Calculated properties

Ca4InGeN2 [Amm2]
functional: r²SCAN
stiffness matrix element C11: 128 GPa
stiffness matrix element C12: 27.4 GPa
stiffness matrix element C13: 36.3 GPa
stiffness matrix element C22: 115 GPa
stiffness matrix element C23: 24.8 GPa
stiffness matrix element C33: 81.5 GPa

AgTcCl₅ [P-1]
functional: r2SCAN+rVV10
magnetic moment: 0.0 μ_B/atom

C₁₄H₁₂CuN₄O₄ [P2₁/c]
functional: r2SCAN+rVV10
m(Cu): 0.65 μ_B

AgCo₃(HPO₄)₂(PO₄) [C2/c]
functional: r2SCAN+U
effective density of states in the valence band at room temperature: 5.4e+20 cm^-3
E(VB) − E(VB−1) in the spin channel of the valence-band maximum: 0.02 eV
absolute energy difference between the majority- and minority-spin VBMs: 0.02 eV

CaYCr₂O₈ [F222]
functional: r2SCAN+U
electron effective mass along the b axis: 3.1 m_e
conduction-band effective mass along a: 3.3 m_e
electron effective mass along the c axis: 6.9 m_e

Sc₂Pd₃Cu [P-3m1]
functional: r²SCAN
real relative permittivity (n² − k²) at 633 nm: -0.98
imaginary dielectric function ε2(633 nm): 9.5

Pd₉PtIn₂ [P4/mmm]
functional: r²SCAN
density of states at the Fermi level: 1.00 per eV per atom

Y₂Ni₃ZnGa₄ [P-4m2]
functional: r²SCAN
unscreened free-carrier plasma energy ħω_p: 4.78 eV
minimum unscreened ħω_p over polarizations: 3.14 eV
lowest plasmon energy ħω_pl: 14.08 eV
localised surface plasmon Q factor (−ε1/ε2) for 633 nm light: 0.65
solar energy absorption of an opaque layer: 36 %
visible light transmission (VLT) through a 10 nm film: 36 %

Rb₂Cu₂Si₈O₁₉ [P2₁/m]
functional: r2SCAN+U
maximum spin moment within an atomic sphere: 0.73 μ_B
stabilization energy of the best altermagnetic state over the best competing magnetic state: -8.5 meV per magnetic atom

Cs2RbAg2F7 [I4/mmm]
functional: r²SCAN
magnitude of CQ(Rb): 0.350 MHz
highest NQR transition frequency for Rb: 0.175 MHz
Ag-site Vzz: 2.41 ×10²¹ V/m²
Ag-site field-gradient asymmetry parameter: 0.00

delafossite AgRhO2 [R-3m]
functional: r²SCAN
4d-projected electron count per Ag site in the occupied bands: 9.7
DOS-weighted average of E − E_VBM over occupied Ag 4d states: -3.86 eV
4d-projected electron count per Rh site in the occupied bands: 7.3
DOS-weighted average of E − E_VBM over occupied Rh 4d states: -2.32 eV
2p-projected electron count per O site in the occupied bands: 4.9
DOS-weighted average of E − E_VBM over occupied O 2p states: -4.93 eV

RbAuO [I4/mmm]
functional: r2SCAN shifted to the HSE06 gap
n∞: 1.98
electronic part of the relative permittivity (εel): 3.92
refractive index at 589 nm: 2.06
long-wavelength Δn: 0.175
589 nm birefringence: 0.213
constringence: 17